Relaxed structures from a DFT study of the reaction O-H* + O-Mg(OH)* → (O)2Mg* + H2O (condensation; following O-H* + MgCp2 → O-Mg(C5H5)* + CpH and then O-Mg(C5H5)* + H2O → O-Mg(OH)* + CpH; the grafted Mg is bonded to one O and two OH of the surface) on hydroxylated α-Al2O3(0001), with 15.3 bridging OH per nm²

They can include metastable forms, forms that only their symmetry keeps from distorting, and reference structures, such as a clean host or a free molecule. Many lattices were held, and may come from another functional. Learned potentials proposed many of the starting structures, and made any amorphous part.

A slab (49 Al, 21 H, 1 Mg and 85 O atoms), relaxed in r2SCAN+rVV10 with the first 35 atoms held:
156
Lattice="12.5758 0 0 -6.2879 10.891 0 0 0 22.5" pbc="T T F"
Al 0.001 0 6
Al 8.085 1.556 6
Al 3.594 3.112 6
Al -0.897 4.668 6
Al 7.187 6.224 6
Al 2.696 7.78 6
Al -1.796 9.335 6
O 11.002 0.59 6.137
O 1.299 1.069 6.137
O 3.871 1.453 6.137
O 6.511 2.146 6.137
O 9.383 2.625 6.137
O -0.621 3.009 6.137
O 2.019 3.702 6.137
O 4.892 4.181 6.137
O 7.464 4.565 6.137
O -2.472 5.258 6.137
O 0.401 5.737 6.137
O 2.972 6.121 6.137
O 5.612 6.814 6.137
O -4.091 7.293 6.137
O -1.519 7.677 6.137
O 1.121 8.369 6.137
O 3.994 8.848 6.137
O 6.565 9.233 6.137
O -3.37 9.925 6.137
O -0.498 10.404 6.137
O 2.074 10.788 6.137
Al 5.39 1.038 7.002
Al 0.899 2.594 7.002
Al 8.984 4.149 7.002
Al 4.492 5.705 7.002
Al 0.001 7.261 7.002
Al -4.49 8.817 7.002
Al 3.594 10.373 7.002
Al 2.696 0.522 7.278
Al 10.78 2.076 7.278
Al 6.287 3.63 7.279
Al 1.797 5.185 7.281
Al -2.692 6.742 7.278
Al 5.39 8.299 7.278
Al 0.897 9.854 7.278
O 4.276 0.066 8.276
O 6.787 0.559 8.273
O 9.598 0.932 8.277
O -0.217 1.622 8.276
O 2.296 2.113 8.272
O 5.105 2.49 8.279
O 7.867 3.18 8.28
O 10.379 3.672 8.276
O 0.613 4.043 8.272
O 3.379 4.738 8.285
O 5.888 5.231 8.28
O 8.699 5.599 8.276
O -1.113 6.289 8.279
O 1.4 6.78 8.278
O 4.211 7.157 8.284
O 6.966 7.844 8.283
O -3.094 8.338 8.275
O -0.281 8.71 8.274
O 2.483 9.402 8.281
O 4.991 9.894 8.277
O -4.774 10.266 8.274
Al 0.003 0.003 9.145
Al 8.084 1.554 9.145
Al 7.188 6.22 9.14
Al 2.695 7.777 9.147
Al -1.79 9.334 9.146
Al 3.588 3.107 9.166
Al -0.893 4.665 9.154
Al 5.379 1.041 9.605
Al 0.895 2.598 9.607
Al 8.984 4.15 9.604
Al 4.477 5.703 9.616
Al 0 7.251 9.61
Al -4.487 8.824 9.6
Al 3.591 10.376 9.606
O 2.202 3.585 10.445
O 8.358 0.121 10.457
O 11.187 0.476 10.463
O 1.111 0.964 10.457
O 3.871 1.683 10.463
O 6.697 2.029 10.455
O 9.193 2.517 10.458
O -0.632 3.231 10.453
O 4.714 4.081 10.469
O 7.458 4.795 10.462
O -2.291 5.149 10.461
O 0.215 5.623 10.469
O 2.973 6.363 10.481
O 5.778 6.697 10.502
O 8.3 7.188 10.451
O -1.519 7.904 10.456
O 1.302 8.268 10.452
O 3.812 8.749 10.479
O 6.568 9.463 10.45
O -3.184 9.815 10.458
O -0.687 10.301 10.456
Al 2.702 0.525 11.381
Al 10.779 2.075 11.38
Al 6.289 3.613 11.359
Al 1.811 5.158 11.435
Al -2.681 6.746 11.382
Al 5.409 8.323 11.364
Al 0.888 9.859 11.379
Al -0.013 0.037 11.713
Al 8.065 1.572 11.711
Al -0.93 4.689 11.722
Al 7.2 6.261 11.698
Al 2.644 7.802 11.701
Al -1.823 9.358 11.714
Al 3.542 3.167 11.757
O 6.93 0.453 12.599
H 4.826 0.598 12.633
O 9.603 1.087 12.556
O -0.43 1.548 12.618
O 2.437 1.974 12.6
H 0.314 2.177 12.639
O 5.119 2.69 12.56
O 7.667 3.102 12.606
O 10.504 3.553 12.591
H 8.444 3.691 12.622
O 0.581 4.191 12.564
O 3.106 4.639 12.616
O 8.717 5.776 12.56
O -1.326 6.216 12.618
O 1.501 6.693 12.585
H -0.558 6.816 12.634
O 6.762 7.77 12.598
O -2.949 8.226 12.595
H 7.512 8.391 12.648
O -0.282 8.891 12.559
O 2.266 9.329 12.614
O 5.169 9.78 12.622
H 2.995 9.976 12.622
O -4.768 10.427 12.556
O -2.218 10.876 12.62
O 6.121 5.116 12.668
O 4.173 7.415 12.696
H 7.308 0.173 13.437
H 2.813 1.711 13.444
H -1.692 3.287 13.433
H 6.641 4.771 13.408
H -2.565 7.946 13.43
H 4.207 8.051 13.423
H 5.641 9.504 13.416
H 9.784 1.324 13.466
H 5.347 2.795 13.485
H 0.859 4.327 13.469
Mg 4.412 5.619 13.534
H 8.874 6.035 13.469
H 1.741 6.464 13.485
H -0.125 9.149 13.468
H -4.592 10.689 13.46
O 4.862 5.672 15.314
H 4.506 5.5 16.18

A slab (49 Al, 21 H, 1 Mg and 85 O atoms), relaxed in r2SCAN+rVV10 with the first 35 atoms held:
156
Lattice="12.5758 0 0 -6.2879 10.891 0 0 0 22.5" pbc="T T F"
Al 0.001 0 6
Al 8.085 1.556 6
Al 3.594 3.112 6
Al -0.897 4.668 6
Al 7.187 6.224 6
Al 2.696 7.78 6
Al -1.796 9.335 6
O 11.002 0.59 6.137
O 1.299 1.069 6.137
O 3.871 1.453 6.137
O 6.511 2.146 6.137
O 9.383 2.625 6.137
O -0.621 3.009 6.137
O 2.019 3.702 6.137
O 4.892 4.181 6.137
O 7.464 4.565 6.137
O -2.472 5.258 6.137
O 0.401 5.737 6.137
O 2.972 6.121 6.137
O 5.612 6.814 6.137
O -4.091 7.293 6.137
O -1.519 7.677 6.137
O 1.121 8.369 6.137
O 3.994 8.848 6.137
O 6.565 9.233 6.137
O -3.37 9.925 6.137
O -0.498 10.404 6.137
O 2.074 10.788 6.137
Al 5.39 1.038 7.002
Al 0.899 2.594 7.002
Al 8.984 4.149 7.002
Al 4.492 5.705 7.002
Al 0.001 7.261 7.002
Al -4.49 8.817 7.002
Al 3.594 10.373 7.002
Al 2.695 0.521 7.278
Al 10.782 2.076 7.278
Al 6.285 3.632 7.279
Al 1.798 5.185 7.281
Al -2.692 6.742 7.278
Al 5.389 8.3 7.279
Al 0.898 9.853 7.277
O 4.276 0.065 8.277
O 6.786 0.56 8.277
O 9.596 0.933 8.277
O -0.215 1.621 8.277
O 2.3 2.11 8.272
O 5.105 2.489 8.281
O 7.866 3.182 8.282
O 10.38 3.671 8.275
O 0.616 4.042 8.272
O 3.38 4.738 8.282
O 5.89 5.232 8.28
O 8.699 5.599 8.278
O -1.111 6.287 8.28
O 1.399 6.782 8.276
O 4.211 7.159 8.282
O 6.967 7.845 8.284
O -3.094 8.336 8.273
O -0.283 8.711 8.274
O 2.479 9.405 8.28
O 4.99 9.896 8.275
O -4.774 10.265 8.276
Al 0.002 0.001 9.149
Al 8.084 1.557 9.141
Al 7.185 6.223 9.147
Al 2.696 7.779 9.149
Al -1.793 9.33 9.142
Al 3.588 3.112 9.166
Al -0.888 4.662 9.153
Al 5.38 1.039 9.601
Al 0.902 2.593 9.608
Al 8.986 4.155 9.601
Al 4.476 5.712 9.618
Al 0.005 7.245 9.609
Al -4.494 8.822 9.603
Al 3.59 10.378 9.607
O 2.209 3.572 10.444
O 1.3 8.267 10.449
O 8.35 0.131 10.463
O 11.186 0.481 10.461
O 1.116 0.959 10.461
O 3.88 1.669 10.473
O 6.691 2.037 10.465
O 9.196 2.52 10.453
O -0.625 3.228 10.453
O 4.716 4.086 10.462
O 7.461 4.804 10.465
O -2.284 5.142 10.459
O 0.224 5.622 10.473
O 2.967 6.362 10.472
O 5.783 6.701 10.505
O 8.305 7.189 10.453
O -1.519 7.894 10.45
O 3.803 8.754 10.467
O 6.563 9.462 10.454
O -3.184 9.806 10.46
O -0.692 10.3 10.463
Al 6.286 3.641 11.344
Al 2.706 0.511 11.385
Al 10.785 2.073 11.378
Al 1.829 5.151 11.444
Al -2.676 6.73 11.377
Al 5.391 8.329 11.389
Al 0.887 9.858 11.363
Al -0.011 0.033 11.718
Al 8.075 1.591 11.701
Al -0.913 4.683 11.72
Al 7.204 6.284 11.713
Al 2.643 7.806 11.706
Al -1.83 9.319 11.706
Al 3.565 3.137 11.757
O -0.271 8.898 12.539
H 4.901 0.413 12.645
O 6.883 0.511 12.613
O 9.593 1.097 12.559
O -0.426 1.549 12.619
O 2.468 1.949 12.608
H 0.31 2.187 12.643
O 5.149 2.818 12.628
O 7.687 3.13 12.591
O 10.513 3.552 12.589
H 8.476 3.706 12.591
O 0.591 4.181 12.572
O 3.121 4.607 12.598
O 8.727 5.767 12.553
O -1.313 6.207 12.619
O 1.535 6.684 12.616
H -0.533 6.79 12.633
O 4.194 7.414 12.624
O 6.767 7.79 12.609
O -2.943 8.197 12.599
O 2.246 9.352 12.602
O 5.144 9.802 12.603
H 3.002 9.965 12.626
O -4.763 10.418 12.557
O -2.224 10.822 12.641
O 6.139 5.151 12.713
H 7.501 8.429 12.656
H 5.563 1.997 12.913
H 6.685 4.642 13.333
H 7.266 0.2 13.44
H -1.677 3.282 13.427
H -2.544 7.916 13.427
H 5.509 9.52 13.447
H 9.777 1.338 13.467
H 2.843 1.706 13.458
H 0.855 4.38 13.471
Mg 4.389 5.615 13.512
H 8.896 6.028 13.459
H 1.854 6.495 13.508
H 4.186 7.808 13.517
H -0.06 9.025 13.464
H -4.598 10.684 13.463
O 4.004 6.543 15.081
H 3.988 6.421 16.026

A slab (49 Al, 21 H, 1 Mg and 85 O atoms), relaxed in r2SCAN+rVV10 with the first 35 atoms held:
156
Lattice="12.5758 0 0 -6.2879 10.891 0 0 0 22.5" pbc="T T F"
Al 0.001 0 6
Al 8.085 1.556 6
Al 3.594 3.112 6
Al -0.897 4.668 6
Al 7.187 6.224 6
Al 2.696 7.78 6
Al -1.796 9.335 6
O 11.002 0.59 6.137
O 1.299 1.069 6.137
O 3.871 1.453 6.137
O 6.511 2.146 6.137
O 9.383 2.625 6.137
O -0.621 3.009 6.137
O 2.019 3.702 6.137
O 4.892 4.181 6.137
O 7.464 4.565 6.137
O -2.472 5.258 6.137
O 0.401 5.737 6.137
O 2.972 6.121 6.137
O 5.612 6.814 6.137
O -4.091 7.293 6.137
O -1.519 7.677 6.137
O 1.121 8.369 6.137
O 3.994 8.848 6.137
O 6.565 9.233 6.137
O -3.37 9.925 6.137
O -0.498 10.404 6.137
O 2.074 10.788 6.137
Al 5.39 1.038 7.002
Al 0.899 2.594 7.002
Al 8.984 4.149 7.002
Al 4.492 5.705 7.002
Al 0.001 7.261 7.002
Al -4.49 8.817 7.002
Al 3.594 10.373 7.002
Al 2.694 0.521 7.279
Al 10.783 2.074 7.277
Al 6.286 3.633 7.278
Al 1.799 5.187 7.282
Al -2.692 6.742 7.278
Al 5.388 8.3 7.282
Al 0.899 9.852 7.277
O 4.275 0.066 8.278
O 6.785 0.561 8.276
O 9.597 0.933 8.276
O -0.214 1.62 8.277
O 2.3 2.11 8.274
O 5.105 2.491 8.284
O 7.866 3.182 8.28
O 10.381 3.671 8.273
O 0.618 4.04 8.272
O 3.381 4.735 8.28
O 5.89 5.23 8.281
O 8.699 5.6 8.278
O -1.111 6.287 8.278
O 1.4 6.784 8.276
O 4.212 7.157 8.285
O 6.967 7.845 8.285
O -3.095 8.337 8.273
O -0.283 8.712 8.273
O 2.477 9.406 8.278
O 4.99 9.896 8.273
O -4.776 10.264 8.279
Al 8.086 1.556 9.137
Al -0.886 4.663 9.148
Al 7.184 6.224 9.147
Al -1.795 9.329 9.139
Al 3.587 3.114 9.165
Al 2.696 7.783 9.165
Al 6.285 10.887 9.153
Al 5.38 1.037 9.598
Al 0.902 2.589 9.607
Al 8.99 4.154 9.596
Al 4.479 5.722 9.616
Al 0.013 7.248 9.608
Al -4.506 8.825 9.609
Al 3.591 10.375 9.606
O -0.626 3.227 10.449
O 2.212 3.57 10.449
O -1.514 7.896 10.449
O 8.348 0.134 10.461
O 11.187 0.483 10.457
O 1.119 0.959 10.463
O 3.883 1.673 10.475
O 6.692 2.037 10.461
O 9.197 2.521 10.451
O 4.714 4.098 10.478
O 7.47 4.802 10.462
O -2.28 5.142 10.454
O 0.221 5.617 10.465
O 2.962 6.348 10.465
O 5.797 6.694 10.511
O 8.313 7.192 10.453
O 1.304 8.262 10.457
O 3.794 8.76 10.456
O 6.554 9.455 10.47
O -3.184 9.806 10.461
O -0.691 10.301 10.46
Al 6.297 3.637 11.324
Al 2.707 0.51 11.384
Al 10.787 2.069 11.373
Al 1.822 5.157 11.423
Al -2.666 6.733 11.367
Al 5.348 8.31 11.45
Al 0.891 9.85 11.356
Al -0.008 0.025 11.719
Al 8.076 1.584 11.697
Al -0.916 4.68 11.713
Al 7.225 6.297 11.708
Al 2.685 7.814 11.744
Al -1.829 9.323 11.703
Al 3.563 3.135 11.76
O 8.748 5.765 12.543
O -0.275 8.9 12.543
H 4.912 0.412 12.637
O 6.874 0.521 12.612
O 9.594 1.103 12.558
O -0.421 1.551 12.615
O 2.474 1.947 12.617
H 0.315 2.19 12.627
O 5.156 2.83 12.624
O 7.697 3.129 12.589
O 10.515 3.552 12.589
H 8.493 3.694 12.577
O 0.59 4.176 12.556
O 3.093 4.596 12.632
O -1.305 6.208 12.614
O 1.511 6.685 12.591
H -0.523 6.79 12.617
O 4.19 7.458 12.628
O 6.782 7.786 12.638
O -2.935 8.197 12.6
O 2.225 9.369 12.609
O 5.133 9.832 12.6
H 3.001 9.958 12.641
O -4.756 10.419 12.563
O -2.217 10.828 12.64
O 6.189 5.145 12.719
H 7.508 8.436 12.662
H 5.566 2.007 12.91
H 6.729 4.59 13.305
Mg 4.431 5.684 13.28
H 7.268 0.198 13.43
H -1.663 3.273 13.418
H 8.944 6.022 13.444
H -2.518 7.911 13.418
H 9.775 1.353 13.465
H 2.868 1.688 13.454
H 0.878 4.33 13.455
H 1.759 6.463 13.491
H -0.072 9.068 13.462
H 5.42 9.508 13.456
H -4.601 10.701 13.465
H 4.204 7.471 14.155
O 4.195 6.825 14.98
H 4.85 7.119 15.618

A slab (49 Al, 19 H, 1 Mg and 84 O atoms), relaxed in r2SCAN+rVV10 with the first 35 atoms held:
153
Lattice="12.5758 0 0 -6.2879 10.891 0 0 0 22.5" pbc="T T F"
Al 0.001 0 6
Al 8.085 1.556 6
Al 3.594 3.112 6
Al -0.897 4.668 6
Al 7.187 6.224 6
Al 2.696 7.78 6
Al -1.796 9.335 6
O 11.002 0.59 6.137
O 1.299 1.069 6.137
O 3.871 1.453 6.137
O 6.511 2.146 6.137
O 9.383 2.625 6.137
O -0.621 3.009 6.137
O 2.019 3.702 6.137
O 4.892 4.181 6.137
O 7.464 4.565 6.137
O -2.472 5.258 6.137
O 0.401 5.737 6.137
O 2.972 6.121 6.137
O 5.612 6.814 6.137
O -4.091 7.293 6.137
O -1.519 7.677 6.137
O 1.121 8.369 6.137
O 3.994 8.848 6.137
O 6.565 9.233 6.137
O -3.37 9.925 6.137
O -0.498 10.404 6.137
O 2.074 10.788 6.137
Al 5.39 1.038 7.002
Al 0.899 2.594 7.002
Al 8.984 4.149 7.002
Al 4.492 5.705 7.002
Al 0.001 7.261 7.002
Al -4.49 8.817 7.002
Al 3.594 10.373 7.002
Al 2.692 0.519 7.279
Al 10.782 2.074 7.278
Al 6.288 3.629 7.277
Al 1.796 5.188 7.283
Al -2.691 6.743 7.278
Al 5.389 8.303 7.283
Al 0.9 9.852 7.278
O 4.274 0.07 8.277
O 6.782 0.567 8.273
O 9.595 0.935 8.273
O -0.214 1.619 8.278
O 2.297 2.107 8.271
O 5.1 2.504 8.295
O 7.866 3.184 8.276
O 10.382 3.672 8.272
O 0.619 4.041 8.271
O 3.387 4.73 8.285
O 5.891 5.233 8.287
O 8.703 5.599 8.273
O -1.106 6.288 8.276
O 1.413 6.782 8.29
O 4.21 7.154 8.288
O 6.958 7.835 8.296
O -3.097 8.336 8.27
O -0.28 8.711 8.274
O 2.474 9.407 8.275
O 4.989 9.896 8.269
O -4.78 10.26 8.279
Al 8.084 1.56 9.138
Al -0.885 4.663 9.15
Al -1.797 9.33 9.138
Al 3.57 3.104 9.178
Al 7.202 6.214 9.157
Al 2.702 7.796 9.189
Al 6.28 10.883 9.162
Al 4.486 5.717 9.548
Al 5.38 1.045 9.602
Al 0.892 2.581 9.607
Al 8.996 4.151 9.599
Al 0.016 7.25 9.611
Al -4.514 8.827 9.614
Al 3.589 10.384 9.607
O 9.199 2.519 10.447
O -0.63 3.229 10.447
O 2.205 3.561 10.445
O 8.313 7.189 10.448
O -1.513 7.898 10.443
O 3.783 8.773 10.448
O 8.342 0.139 10.454
O 11.187 0.488 10.454
O 1.119 0.955 10.464
O 3.879 1.682 10.477
O 6.694 2.044 10.456
O 4.717 4.15 10.54
O 7.481 4.804 10.458
O -2.279 5.147 10.452
O 0.22 5.618 10.466
O 3.01 6.316 10.509
O 1.31 8.255 10.469
O 6.546 9.457 10.471
O -3.184 9.805 10.455
O -0.694 10.303 10.452
O 5.756 6.664 10.568
Al 2.704 0.501 11.388
Al 10.785 2.067 11.376
Al 6.329 3.629 11.365
Al 1.785 5.138 11.433
Al -2.654 6.739 11.372
Al 0.882 9.865 11.354
Al 5.332 8.349 11.493
Al -0.004 0.033 11.735
Al 8.079 1.581 11.698
Al -0.933 4.677 11.718
Al 7.259 6.308 11.727
Al -1.826 9.325 11.703
Al 3.54 3.108 11.793
Al 2.672 7.865 11.798
Mg 4.43 5.747 12.314
O -0.274 8.902 12.533
H 4.911 0.422 12.629
O 6.858 0.53 12.602
O 9.595 1.099 12.554
O -0.421 1.563 12.612
O 2.451 1.925 12.623
H 0.308 2.209 12.629
O 5.15 2.814 12.615
O 7.7 3.109 12.594
O 10.502 3.549 12.587
H 8.478 3.696 12.613
O 0.565 4.167 12.564
O 3.048 4.57 12.644
O 8.769 5.768 12.551
O -1.299 6.21 12.613
O 1.524 6.678 12.611
H -0.504 6.775 12.634
O 6.797 7.8 12.617
O -2.931 8.201 12.593
O 2.198 9.417 12.618
O 5.128 9.866 12.605
O -4.751 10.407 12.555
O -2.216 10.83 12.631
O 6.196 5.14 12.672
O 4.173 7.536 12.65
H 7.508 8.463 12.655
H 2.979 9.998 12.657
H 5.563 2.013 12.951
H 7.24 0.198 13.421
H -1.676 3.274 13.419
H 1.912 6.399 13.448
H -2.533 7.922 13.422
H 9.774 1.339 13.463
H 2.818 1.675 13.474
H 0.864 4.345 13.455
H 6.529 4.695 13.455
H 8.953 6.014 13.458
H -0.054 9.032 13.454
H 5.278 9.494 13.477
H -4.594 10.644 13.469

A slab (49 Al, 19 H, 1 Mg and 84 O atoms), relaxed in r2SCAN+rVV10 with the first 35 atoms held:
153
Lattice="12.5758 0 0 -6.2879 10.891 0 0 0 22.5" pbc="T T F"
Al 0.001 0 6
Al 8.085 1.556 6
Al 3.594 3.112 6
Al -0.897 4.668 6
Al 7.187 6.224 6
Al 2.696 7.78 6
Al -1.796 9.335 6
O 11.002 0.59 6.137
O 1.299 1.069 6.137
O 3.871 1.453 6.137
O 6.511 2.146 6.137
O 9.383 2.625 6.137
O -0.621 3.009 6.137
O 2.019 3.702 6.137
O 4.892 4.181 6.137
O 7.464 4.565 6.137
O -2.472 5.258 6.137
O 0.401 5.737 6.137
O 2.972 6.121 6.137
O 5.612 6.814 6.137
O -4.091 7.293 6.137
O -1.519 7.677 6.137
O 1.121 8.369 6.137
O 3.994 8.848 6.137
O 6.565 9.233 6.137
O -3.37 9.925 6.137
O -0.498 10.404 6.137
O 2.074 10.788 6.137
Al 5.39 1.038 7.002
Al 0.899 2.594 7.002
Al 8.984 4.149 7.002
Al 4.492 5.705 7.002
Al 0.001 7.261 7.002
Al -4.49 8.817 7.002
Al 3.594 10.373 7.002
Al 2.693 0.52 7.279
Al 10.783 2.074 7.277
Al 6.286 3.632 7.277
Al 1.799 5.187 7.282
Al -2.692 6.743 7.277
Al 5.388 8.301 7.283
Al 0.9 9.852 7.277
O 4.274 0.068 8.278
O 6.784 0.563 8.275
O 9.597 0.934 8.274
O -0.213 1.619 8.278
O 2.3 2.109 8.275
O 5.104 2.495 8.288
O 7.866 3.182 8.279
O 10.382 3.671 8.273
O 0.619 4.04 8.272
O 3.383 4.734 8.283
O 5.89 5.23 8.284
O 8.7 5.599 8.275
O -1.11 6.288 8.277
O 1.402 6.783 8.279
O 4.211 7.156 8.287
O 6.964 7.843 8.287
O -3.095 8.337 8.271
O -0.282 8.712 8.273
O 2.476 9.406 8.277
O 4.99 9.896 8.271
O -4.777 10.263 8.28
Al 8.087 1.556 9.136
Al -0.885 4.663 9.148
Al 7.187 6.222 9.147
Al -1.796 9.329 9.138
Al 3.584 3.113 9.167
Al 2.697 7.785 9.173
Al 6.283 10.885 9.158
Al 5.379 1.039 9.597
Al 0.899 2.586 9.607
Al 8.994 4.152 9.595
Al 4.48 5.724 9.607
Al 0.014 7.25 9.607
Al -4.509 8.827 9.61
Al 3.592 10.375 9.606
O 9.197 2.52 10.45
O -0.627 3.227 10.448
O 8.319 7.191 10.447
O -1.512 7.898 10.446
O 8.347 0.135 10.457
O 11.187 0.484 10.455
O 1.119 0.958 10.466
O 3.882 1.676 10.476
O 6.693 2.038 10.458
O 2.212 3.569 10.451
O 4.714 4.111 10.497
O 7.475 4.802 10.46
O -2.28 5.143 10.453
O 0.219 5.617 10.462
O 2.968 6.339 10.475
O 5.791 6.684 10.527
O 1.304 8.26 10.459
O 3.79 8.761 10.452
O 6.552 9.455 10.471
O -3.184 9.806 10.459
O -0.692 10.302 10.457
Al 6.308 3.632 11.322
Al 2.705 0.507 11.385
Al 10.788 2.066 11.372
Al 1.809 5.155 11.418
Al -2.658 6.737 11.368
Al 0.888 9.852 11.352
Al 5.34 8.317 11.469
Al -0.008 0.022 11.729
Al 8.078 1.58 11.696
Al -0.923 4.678 11.713
Al 7.245 6.304 11.704
Al -1.828 9.326 11.702
Al 3.557 3.126 11.766
Al 2.687 7.83 11.764
O 8.76 5.769 12.545
O -0.276 8.903 12.541
H 4.916 0.417 12.63
O 6.868 0.527 12.61
O 9.594 1.103 12.556
O -0.421 1.554 12.615
O 2.47 1.942 12.62
H 0.314 2.193 12.623
O 5.158 2.835 12.62
O 7.701 3.125 12.589
O 10.511 3.55 12.588
H 8.501 3.687 12.579
O 0.583 4.173 12.553
O -1.299 6.21 12.612
O 1.506 6.684 12.585
H -0.512 6.786 12.613
O 4.18 7.501 12.649
O 6.79 7.786 12.626
O -2.93 8.199 12.599
O 2.211 9.385 12.609
O 5.126 9.842 12.595
H 2.995 9.963 12.646
O -4.752 10.415 12.56
O -2.214 10.832 12.637
O 3.069 4.581 12.65
O 6.222 5.143 12.723
H 7.504 8.447 12.663
H 5.567 2.019 12.927
Mg 4.449 5.732 12.993
H 6.739 4.582 13.322
H 7.265 0.195 13.423
H -1.666 3.269 13.416
H 8.93 6.046 13.446
H -2.511 7.913 13.415
H 9.777 1.346 13.464
H 2.861 1.677 13.457
H 0.877 4.319 13.451
H 1.763 6.453 13.48
H -0.074 9.081 13.459
H 5.303 9.48 13.466
H -4.601 10.675 13.47
